Computed values

We ran HSE06 on aluminium diboride [P6/mmm] (ε_[1-100] = +1%, uniaxial) and found that its calculated energy band gap is 0.00 eV.

When MoSi3C4 [Pmm2] (Pmm2 order) is calculated with PBEsol+DMFT, the calculated energy band gap is 0.00 eV.

When PuO [R-3m] (ε_[1-100] = +2.4%, uniaxial) is calculated with PBEsol (remark: doubtful), the calculated energy band gap is 0.00 eV.

When KBiSTe [P2_1/m] is calculated with AK13 (remark: doubtful: a label or description may not fit the structure that was computed), the calculated energy band gap is 2.01 eV.

We ran HSE06 on Y4Zn4AlPb [P4/m] ((100)-plane biaxial strain: -0.8%) and found that its calculated energy band gap is 0.00 eV.

We ran HSE06 on cesium silicofluoride [Fm-3m] (with the lattice vectors of Cs2GeF6) and found that its calculated energy band gap is 9.17 eV.

We ran HSE06 on CoRuCuAl2 [P4mm] (applied [001]–[100] shear of +1.8%) and found that its calculated energy band gap is 0.00 eV.

When C4H4I2 [P-1] is calculated with DD-RSH-CAM, the calculated energy band gap is 4.89 eV.

When Ce2Ir3PdSi4 [P-4m2] (at 7.5 GPa) is calculated with HSE12, the calculated energy band gap is 0.00 eV.

We ran rev-vdW-DF2 on VPt3Se6Te2 [P3m1] (ε_[11-20] = +1%, uniaxial) and found that its calculated energy band gap is 0.00 eV.

We ran optB88-vdW on VMo4Sn [Cmmm] (at 1.5 GPa) and found that its calculated energy band gap is 0.00 eV.

When Ta7Pd6 [R-3m] is calculated with LDA, the calculated energy band gap is 0.00 eV.